r2SCAN run on BaMn2P2, (101)-cut slab, about 11 Å thick finished: magnetic moment = 0.93 μ_B/atom
r2SCAN run on RuNbO4 (Cmmm, No. 65) finished: magnetic moment = 0.18 μ_B/atom